crystal, symmetry, system, method, remark, result
reaction Ru(acac)2(CO)2* → Ru(acac)2(CO)* + CO* on Ru(10-15) precovered with 1.2 acac per nm², -, "1.69 nm² cell, acac: acetylacetonate", rev-vdW-DF2, this method missed its lab check on clean surfaces' barriers, activation energy (Ea) relative to the adsorbed reactant state 0.51 eV
F_O defect in a-Ga-Zn-O (Ga/Zn = 1/2), -, "site-averaged, EF at the CBM, relative to ½F2 and ½O2", DD-PBE0, "a learned potential made the glass; not checked against measurements; some of its traps are shallow in r2SCAN, and may ionise in a larger cell", "defect formation energy, q = -1 -0.22 eV"
bare TiN (100) substrate, -, "N atom (bonded to 2 C and Hf, and to Ti of the surface; one of 3 alike) of intact adsorbed Hf(NEtMe)4, surface concentration Γ = 0.56 nm⁻²", r²SCAN ΔSCF on r²SCAN+rVV10 geometries, not checked against measurements; the hole is probably overscreened in this small cell, "core-level N 1s binding-energy shift (relative to N bonded to 2 C and Hf in gaseous Hf(NEtMe)4, after adding the adsorbate-free surface's work function) -0.86 eV; final-state (screening) part of the N 1s shift (relative to N bonded to 2 C and Hf in gaseous Hf(NEtMe)4, after adding the adsorbate-free surface's work function) -1.81 eV"
cristobalite-like GeSe2, I-42d, Re on Ge's site, r²SCAN+rVV10 with HSE06 band edges, "spin-orbit coupling matters here, and is left out; less sure for a partly filled d or f shell; a charge may not be stable", ε(2+/+) − Ev 0.13 eV; Ec − ε(2+/+) 2.24 eV; ε(2-/3-) − Ev 2.28 eV; Ec − ε(2-/3-) 0.10 eV
"initially bare Cu(111), then modified (added N: 18.2 per nm²)", -, "recoil ejection of N from the surface, kick along the outward normal to the N atom, which has 4 N-Cu bonds to the surface and is outermost, 0.66 nm² cell at 0 K, one trajectory after a recoil of 6.513 eV", r²SCAN molecular dynamics, -, local magnetic moment in the atomic spheres of the N at 5.82 fs 0.00 Bohr magnetons; local magnetic moment in the atomic spheres of the N at 12.54 fs 0.54 Bohr magnetons; local magnetic moment in the atomic spheres of the N at 19.73 fs 1.01 Bohr magnetons; local magnetic moment in the atomic spheres of the N at 31.34 fs 1.66 Bohr magnetons; local magnetic moment in the atomic spheres of the N at 45.14 fs 1.81 Bohr magnetons; local magnetic moment in the atomic spheres of the N at 60.3 fs 1.88 Bohr magnetons
bottom Mo(110) / wurtzite Al0.67Sc0.33N (0001) / top Al(111) capacitor at short circuit, -, "8 cation planes thick, ordered alloy with zigzag chains of the rarer cation, bcc Mo and fcc Al strained to fit the film, abrupt single-domain model", r²SCAN+rVV10, not checked against measurements, lower principal strain of the bottom electrode to fit the film (positive if tensile) -4.3 %; higher principal strain of the bottom electrode to fit the film (positive if tensile) 3.6 %; lower principal strain of the top electrode to fit the film (positive if tensile) 0.0 %; higher principal strain of the top electrode to fit the film (positive if tensile) 0.5 %
monoclinic HfO2, P21/c, "Si on Hf's site next to Si on Hf's site, charge -2, atom: Si with 3 O at 1.76 to 1.81 Å, part of the defect", HSE06 ΔSCF on r²SCAN geometries, such values missed their lab check; the frozen core may make Si's shifts 10 to 20% too large, ΔEB(Si 2p) relative to Si_Hf (q = 0) -3.16 eV
one ruthenium atom incorporated on the aluminum sublattice in the outermost plane of the aluminum-terminated (100) face of NiAl, -, -, BEEF-vdW on rescaled rev-vdW-DF2 geometries, the same calculation in rev-vdW-DF2 missed its lab check on pure metals; the clean slab may be magnetic, "E_sub (Ru replacing Al, solid Ru and Al as references) 0.73 eV"
pristine (0001) facet of hexagonal-phase La2O3, -, "C atom (bonded to H and 2 C; one of 3 alike) of intact adsorbed pyridine, surface concentration Γ = 0.83 nm⁻²", r²SCAN ΔSCF on r²SCAN+rVV10 geometries, "its lab check passed, but had no case like this; a little less sure, as it converged slowly", "C 1s binding energy (referenced to the vacuum level of the adsorbate-free surface, calibrated to one measured line) 290.32 eV"
the reaction Rh(MeCp)(chd)* → Rh(chd)* + (MeCp)* on Rh(211) precovered with 7.3 CO per nm², -, "1.78 nm² cell, chd: 1,3-cyclohexadiene", r²SCAN+rVV10//rev-vdW-DF2, the same calculation in rev-vdW-DF2 missed its lab check on clean surfaces' barriers; the slab's lower magnetic state isn't used, activation energy (Ea) relative to the adsorbed reactant state 0.55 eV; ETS relative to the gas-phase reactant -2.35 eV
gaseous SiMe2(OEt)2, -, name: diethoxydimethylsilane, CCSD(T)//ωB97X-D3(BJ), not checked against measurements, AIE 9.23 eV
O vacancy with added N near the interface of orthorhombic Hf0.5Zr0.5O2(100) on amorphous Al2O3, -, 0.7 Å into the a-Al2O3 from interface 1, HISS, one site in one model; a lower structure may be missing; the defect moves or rebonds away from this site; includes a wider rearrangement of the stack; not checked against measurements, "Eb(N) at constant q = +2 (vs. free N atom, Eb > 0 means bound) 1.24 eV; binding energy (positive if bound) relative to a free N atom (Fermi level at mid-gap of orthorhombic Hf0.5Zr0.5O2) 1.95 eV"
"amorphous mixed oxide of indium, gallium and zinc in the atomic proportions 3:2:1", -, "O atom (bonded to 2 Ga and 1 Zn at 1.85 to 2.12 Å), pristine, quenched model 3", HSE06 on r²SCAN geometries, "such values missed their lab check; a learned potential made the glass; the sign means little, as η is near 1", C_Q(¹⁷O) -5.36 MHz
substitutional Ag (Si site) at the (011) twin boundary of NiSi in the MnP structure, -, solute concentration per unit boundary area: 3.01 nm⁻², r²SCAN + Landauer transport, this method missed its lab check on pure metals' clean boundaries; the solute hardly binds there; the solute's site lies off the boundary plane; may not be converged, solute-induced increase in specific grain boundary resistance 0.74 fΩ m²; specific resistance 2.58 fΩ m²; average electron reflection coefficient 59.2 %; conductance per area from the Landauer formula 0.2299 ×10¹⁵ S/m²
cubic Sc2O3, Ia-3, Br_O defect, DD-RSH-CAM, a further charge may be stable; this method missed its lab check, lowest stable defect charge state -1 e
amorphous Ta40W35Si25 with one W atom replaced by Mg, -, averaged over the different sites, RPBE on r²SCAN geometries, not checked against measurements; a learned potential made the glass; only 2 sites gave a value, substitutional energy with respect to bulk magnesium and bulk tungsten 0.79 eV
gas-phase reaction Ru(C2H5)Cp(CO)2 + HOSiH2OSiH2OH → Ru(OSiH2OSiH2OH)Cp(CO)2 + C2H6, -, second reactant: a molecular model of a pair of neighbouring silanols; surface modeled: silica, ωB97X-D3(BJ), -, H-O Mayer bond order (longer reacting bond in the second reactant) 0.93
vapor-phase abstraction reaction of SiCl(CH3)3 with bromine atoms producing SiCl(CH2)(CH3)2 and HBr, -, -, PW6B95-D3(BJ)//ωB97X-D3(BJ), the same calculation in ωB97M-V missed its lab check on activation energies; the saddle lies below the separated products; a lower saddle may exist, ΔH‡(298 K) relative to separated reactants on the doublet surface 48.9 kJ mol⁻¹
SnF4(001), -, "reaction Sn(CH3CN)2* + 4 F* → Sn vacancy + SnF4(CH3CN)2(g) at a top Sn atom (originally bonded to 6 F), 1.65 nm² cell", RPBE//r²SCAN+rVV10, not checked against measurements; a state may be metastable, energy cost of releasing the etch product from the surface into the gas phase 1.27 eV
α-cristobalite SiO2(101) with 4.9 single silanols per nm², -, "band of the O-H stretch of hydrogen-bonded OH bonded to Hf and Si (one mode per cell) at the reacting site before the step O-HfCl3* + tBuOH → O-HfCl2(OtBu)* + HCl (earlier: HfCl4 binds at O-H and loses Cl as HCl), 1.6 nm² cell", GGA-PBEsol, such values missed their lab check in r2SCAN+rVV10, harmonic frequency ω 3267 cm⁻¹
uncoated AlN(10-10) substrate, -, "ordered monolayer of the carboxylic acid C13H23F3O2 (R-COOH → RCOO* + H*, R = 12,12,12-trifluorododecyl, H* on a surface anion), molecular coverage 3.24 nm⁻², 1 per periodic cell", BEEF-vdW on rev-vdW-DF2 geometries, not checked against measurements, reaction energy per molecule relative to the uncoated surface and gas-phase molecules (negative = favorable) -5.23 eV
S on Si's site near the interface of pseudomorphic Si0.75Ge0.25 on Si(001), -, at a depth of 3.3 Å in the Si0.75Ge0.25 from interface 1, r²SCAN, one site in one model; shallow levels aren't counted, "stable defect charge at EF − EV = 0, with EV that of Si0.75Ge0.25 1 e; favored charge state under n-type-limit conditions, EF = EC of Si0.75Ge0.25 0.00 e"
gas-phase formation of Sn(CH3O)2(CH3)2 and CH4 from Sn(CH3O)(CH3)3 and CH3OH by protonolysis, -, -, transition-state theory with Eckart tunneling on CCSD(T)//ωB97X-D3(BJ), "the same calculation in ωB97M-V missed its lab check on rates; its basis overbinds saddles with such heavy atoms, so the barrier is probably too low", log₁₀[k∞(100 °C)/(cm³ molec⁻¹ s⁻¹)] -30.3; log₁₀[k∞(200 °C)/(cm³ molec⁻¹ s⁻¹)] -27.1; log₁₀[k∞(300 °C)/(cm³ molec⁻¹ s⁻¹)] -24.9; log₁₀[k∞(400 °C)/(cm³ molec⁻¹ s⁻¹)] -23.3
Si(111) surface with all other sites capped by H, -, "those unreacted Si-H bonds that were held in place (5 per cell) around the step SiHCl3(g) → SiHCl2* + Cl* (at two neighbouring top atoms (bare Si and bare Si)), 1.2 nm² surface cell", finite-field PBEsol, not checked against measurements; the product may have lower forms; each bond is taken as a local mode, "post-reaction IR intensity summed over their stretching modes, with the field perpendicular to the surface 27 km/mol"